Calculated properties

With BEEF-vdW on rev-vdW-DF2 geometries, we obtain for an ordered monolayer of the sulfonic acid C6H6O3S (R-SO3H → RSO3* + ½ H2, R = phenyl) on clean tantalum (110) surface (remark: not checked against measurements; a small difference, which magnifies errors; at one density or more, a packing with broken molecules is lower, so the layer may not last) a differential reaction energy per molecule from 4.35 to 5.21 molecules/nm² (negative = favorable) of 2.0 eV.
With r2SCAN+rVV10 on rev-vdW-DF2 geometries, we obtain for an ordered monolayer of the amine C8H19N (R-NH2 → RNH2*, R = octyl) on bare θ-TaN(0001), ending in Ta (remark: not checked against measurements; the uncoated surface has a lower, rebuilt form; a small difference, which magnifies errors) a differential reaction energy per molecule from 3.84 to 4.48 molecules/nm² (negative = favorable) of -1.4 eV and a differential reaction energy per molecule from 4.48 to 5.38 molecules/nm² (negative = favorable) of -1.1 eV.
With BEEF-vdW on rev-vdW-DF2 geometries, we obtain for an ordered monolayer of the sulfonic acid C6H6O3S (R-SO3H → RSO3* + H*, R = phenyl, H* on a surface anion) on bare (001)-oriented monoclinic ZrO2 surface (remark: not checked against measurements; the surface may rebuild to a lower form; a small difference, which magnifies errors; at one density or more, includes a rearrangement of the surface) a differential reaction energy per molecule from 2.48 to 3.73 molecules/nm² (negative = favorable) of -1.7 eV.
Calculations on an ordered monolayer of the silanetriol C6H3F5O3Si (O-H* + R-Si(OH)3 → O-Si(OH)2R* + H2O, R = pentafluorophenyl) on hydroxylated (0001) surface of α-quartz SiO2 (geminal silanols, 9.7 OH/nm²) with rev-vdW-DF2 (remark: not checked against measurements; the silanes aren't cross-linked; a small difference, which magnifies errors; at one density or more, includes a rearrangement of the surface) yield a differential reaction energy per molecule from 2.44 to 3.25 molecules/nm² (negative = favorable) of -0.1 eV.
With BEEF-vdW on rev-vdW-DF2 geometries, we obtain for an ordered monolayer of the alkyne C20H38 (R-C≡CH → RCC* + ½ H2, R = octadecyl) on bare Al(111) (remark: not checked against measurements; a thicker slab binds a little more weakly; a small difference, which magnifies errors) a differential reaction energy per molecule from 3.63 to 4.15 molecules/nm² (negative = favorable) of -1.4 eV and a differential reaction energy per molecule from 4.15 to 4.84 molecules/nm² (negative = favorable) of 0.4 eV.
Calculations on an ordered monolayer of the phosphonic acid C4H11O3P (R-PO(OH)2 → RPO3H* + H*, R = butyl, H* on a surface anion) on bare tetragonal SrTiO3(001), TiO2-ended with rev-vdW-DF2 (remark: not checked against measurements; a small difference, which magnifies errors) yield a differential reaction energy per molecule from 2.20 to 3.30 molecules/nm² (negative = favorable) of -3.4 eV.
With optB88-vdW on rev-vdW-DF2 geometries, we obtain for an ordered monolayer of the amine C10H6F17N (R-NH2 → RNH2*, R = 1H,1H,2H,2H-perfluorodecyl) on bare (10-10)-oriented GaN surface (remark: not checked against measurements; a small difference, which magnifies errors; at one density or more, protons moved, so the layer isn't quite the equation's product) a differential reaction energy per molecule from 2.03 to 2.43 molecules/nm² (negative = favorable) of -3.3 eV and a differential reaction energy per molecule from 2.43 to 3.04 molecules/nm² (negative = favorable) of -3.1 eV.
Calculations on an ordered monolayer of the thiol C18H38S (R-SH → RS* + ½ H2, R = octadecyl) on bare (100)-oriented TiC surface with rev-vdW-DF2 (remark: not checked against measurements; a small difference, which magnifies errors) yield a differential reaction energy per molecule from 3.57 to 4.29 molecules/nm² (negative = favorable) of -0.9 eV and a differential reaction energy per molecule from 4.29 to 5.36 molecules/nm² (negative = favorable) of -1.8 eV.
Calculations on an ordered monolayer of the thiol C10H5F17S (R-SH → RS* + H*, R = 1H,1H,2H,2H-perfluorodecyl, H* on a surface anion) on bare (10-10)-oriented AlN surface with r2SCAN+rVV10 on rev-vdW-DF2 geometries (remark: not checked against measurements; a small difference, which magnifies errors; at one density or more, a packing with broken molecules is lower, so the layer may not last) yield a differential reaction energy per molecule from 2.16 to 2.59 molecules/nm² (negative = favorable) of -2.8 eV and a differential reaction energy per molecule from 2.59 to 3.24 molecules/nm² (negative = favorable) of -4.5 eV.
With optB88-vdW on rev-vdW-DF2 geometries, we obtain for an ordered monolayer of the alcohol C12H26O (R-OH → RO* + H*, R = dodecyl, H* on a surface anion) on bare rutile TiO2(110) (remark: not checked against measurements; sensitive to the slab's thickness; a small difference, which magnifies errors; at one density or more, not every molecule is bonded to the surface; at one density or more, protons moved, so the layer isn't quite the equation's product) a differential reaction energy per molecule from 3.49 to 5.23 molecules/nm² (negative = favorable) of -1.8 eV.
With r2SCAN+rVV10 on rev-vdW-DF2 geometries, we obtain for an ordered monolayer of the thiol C11H25NS (R-SH → RS* + H*, R = 11-aminoundecyl, H* on a surface anion) on bare rutile SnO2(110) (remark: not checked against measurements; sensitive to the slab's thickness; a small difference, which magnifies errors) a differential reaction energy per molecule from 2.33 to 3.11 molecules/nm² (negative = favorable) of -2.4 eV and a differential reaction energy per molecule from 3.11 to 4.66 molecules/nm² (negative = favorable) of -0.9 eV.
With BEEF-vdW on rev-vdW-DF2 geometries, we obtain for an ordered monolayer of the carboxylic acid C19H38O2 (R-COOH → RCOO* + ½ H2, R = octadecyl) on clean tungsten (110) surface (remark: not checked against measurements; a small difference, which magnifies errors; at one density or more, a carboxylate has bent over, and binds through its carbon too) a differential reaction energy per molecule from 4.04 to 4.72 molecules/nm² (negative = favorable) of -2.7 eV.